{"compound": "BiAl(BO3)2", "space_group": "C2", "method": "HSE06", "computed VBM–CBM gap [eV]": 5.58}
{"compound": "calcium ferrite-type CaAl2O4", "system": "(111) face", "method": "r²SCAN+rVV10", "surface energy σ [J/m²]": 1.99}
{"compound": "Cu3GeO4", "space_group": "Pmn2_1", "method": "r²SCAN+rVV10", "modulus of rigidity [GPa]": 22, "elastic modulus (E) [GPa]": 61}
{"compound": "GaNiSc", "space_group": "C2/m", "method": "r2SCAN", "degree of elongation of the equilibrium particle shape": 1.07, "Wulff shape flatness": 1.2, "fractional area of the dominant set of symmetry-equivalent faces on the Wulff polyhedron [%]": 26, "⟨γ⟩_Wulff [J/m²]": 1.473, "E_f of a 5 nm nanoparticle [eV atom⁻¹]": -0.439, "Wulff crystal sphericity": 0.93}
{"compound": "ScAuGe", "space_group": "P63mc", "method": "r2SCAN", "computed VBM–CBM gap [eV]": 0.00}
{"compound": "Ba8Ag7SnTe8F8", "space_group": "F222", "system": "(012) surface", "method": "r²SCAN+rVV10", "surface energy σ [J/m²]": 0.54}
{"compound": "V3TiO9", "space_group": "C2/m", "method": "r²SCAN+U", "ΔEf [eV atom⁻¹]": -2.55}
{"compound": "HfZr4N5", "space_group": "R-3m", "method": "r2SCAN", "cell volume per atom [Å³/atom]": 12.0}
{"compound": "Mo2GdCsO8", "space_group": "Pccm", "method": "r2SCAN", "remark": "the magnetic order is undecided", "largest site-resolved magnetic moment [μB]": 6.88, "magnetisation μ0M [T]": 0.00, "energy of the lowest non-ferromagnetic order relative to the ferromagnetic state [meV per magnetic atom]": 0.0}
{"compound": "YAlC", "space_group": "Cmcm", "method": "rev-vdW-DF2", "mass density [g/cm3]": 4.37, "energy relative to the most stable decomposition products [meV/atom]": -14, "density of states at the Fermi level [per eV per atom]": 0.13}
{"compound": "AlInN2", "space_group": "Pna2_1", "system": "(120) face", "method": "r2SCAN", "surface energy σ [J/m²]": 1.87}
{"compound": "C6H5ON2Cl", "space_group": "P21/c", "method": "HSE06", "computed VBM–CBM gap [eV]": 4.86}